Computed values

1. tetragonal LiGdSi2N4 [I-4]: r2SCAN+U ΔSCF Stokes shift of the Ce³⁺ emission 0.14 eV
2. monoclinic RbNa2Bi3Te3S3 [C2/m]: r2SCAN+rVV10 cell volume per atom 31.8 Å3/atom
3. perovskite-type YRh3B(211) [Pm-3m]: DFT (PBEsol) surface energy per unit area 2.54 J m⁻²
4. Cu2CdGeTe4 [I-42m]: HSEsol calculated band gap 0.73 eV
5. cubic Cs2InAlF6 [Fm-3m]: DFT (r2SCAN) calculated density 4.74 g/cm³, energy relative to competing phases 36 meV atom⁻¹, cohesive energy (E_coh) 4.42 eV atom⁻¹
6. rhombohedral BaPtAl [R-3m]: r2SCAN+rVV10 calculated density 6.63 g/cm³, energy relative to competing phases 163 meV atom⁻¹, cohesive energy (E_coh) 4.75 eV atom⁻¹, DOS at the Fermi level 0.52 per eV per atom
7. monoclinic Ba4PoS3 [C2/m]: r2SCAN+rVV10 ΔH_f -2.26 eV atom⁻¹
8. tetragonal Pt8Zn(211) [I4/mmm]: DFT (r2SCAN) surface energy per unit area 1.87 J m⁻²
9. orthorhombic BeSiN2 [Pna21], F in an interstitial position: r2SCAN, against HSE06's band edges donor energy level below the bottom of the conduction band 4.62 eV, E_A − E_V 2.40 eV, deepest defect level measured from the nearest band edge 2.40 eV
10. Ca7AgMg16F48 [C2/m]: r2SCAN0 (remark: the magnetic order is undecided) largest atom-resolved magnetic moment 0.70 μB, saturation magnetic polarisation J_s 0.01 T
11. LiOCN [R3m]: DFT (r2SCAN) calculated density 1.89 g/cm³, energy relative to competing phases 104 meV atom⁻¹, cohesive energy (E_coh) 5.28 eV atom⁻¹
12. hexagonal HfV2 [P63/mmc]: DFT (r2SCAN) calculated density 9.31 g/cm³, energy relative to competing phases 21 meV atom⁻¹, cohesive energy (E_coh) 5.21 eV atom⁻¹, DOS at the Fermi level 1.43 per eV per atom [observed: HfV2 (Laves C15, Fd-3m): density = 9.3 g/cm³]
13. Ti7WC8 [Fm-3m]: DFT (r2SCAN) net magnetization 0.00 μB/atom
14. orthorhombic Y6CoV5O24 [F222]: r2SCAN+U cell volume per atom 13.3 Å3/atom
15. rhombohedral Ga10Se13 [R3]: hybrid DFT (HSE06) calculated minimum direct band gap 2.44 eV, calculated band gap in the presence of spin-orbit coupling 2.37 eV
16. trigonal NiB144O23 [P3m1]: hybrid DFT (HSE06) calculated band gap 2.89 eV